Crystal  Space group  Theory  Result
tetragonal Pd$_{14}$VHf  P4/mmm  DFT-r2SCAN  distance between the nearest vanadium and palladium atoms 2.73 Å; distance between nearest palladium atoms 2.74 Å; distance between the nearest hafnium and palladium atoms 2.76 Å
orthorhombic Pd$_{2}$MgLa  Pmmn  DFT-r2SCAN  distance between the nearest magnesium and palladium atoms 2.69 Å; distance between the nearest lanthanum and palladium atoms 3.10 Å
YbUO4  R-3m  r2SCAN+U  distance between the nearest uranium and oxygen atoms 2.10 Å; distance between the nearest ytterbium and oxygen atoms 2.32 Å
monoclinic BaCsAsSe$_{4}$  P2$_{1}$/m  r2SCAN+rVV10  distance between the nearest arsenic and selenium atoms 2.29 Å; distance between the nearest barium and selenium atoms 3.26 Å; distance between the nearest cesium and selenium atoms 3.70 Å
praseodymium indium chloride PrIn2Cl5  Pnma  r2SCAN+rVV10  distance between the nearest praseodymium and chlorine atoms 2.78 Å; distance between the nearest indium and chlorine atoms 3.11 Å
tetragonal ZnRu$_{2}$Hf  P4/mmm  DFT-r2SCAN  distance between the nearest ruthenium and zinc atoms 2.65 Å; distance between the nearest hafnium and ruthenium atoms 2.76 Å
orthorhombic IrRuCo  Cmcm  DFT-r2SCAN  distance between the nearest cobalt and iridium atoms 2.58 Å; distance between the nearest cobalt and ruthenium atoms 2.62 Å
monoclinic PaLiS$_{3}$  C2/m  r2SCAN+rVV10  distance between the nearest protactinium and sulfur atoms 2.63 Å; distance between the nearest lithium and sulfur atoms 2.65 Å
orthorhombic AuPdRhTi  Pmmm  DFT-r2SCAN  distance between the nearest palladium and gold atoms 2.71 Å; distance between the nearest titanium and rhodium atoms 2.71 Å
triclinic C$_{4}$H$_{10}$Sb  P-1  r2SCAN+rVV10  distance between the nearest carbon and hydrogen atoms 1.09 Å; distance between the nearest carbon and antimony atoms 2.18 Å
monoclinic Ag$_{2}$YAsSe$_{4}$  P2/m  DFT-r2SCAN  distance between the nearest arsenic and selenium atoms 2.75 Å; distance between the nearest silver and selenium atoms 2.83 Å; distance between the nearest yttrium and selenium atoms 2.84 Å
RhGaSb  F-43m  DFT-r2SCAN  distance between the nearest rhodium and gallium atoms 2.65 Å; distance between the nearest rhodium and antimony atoms 2.65 Å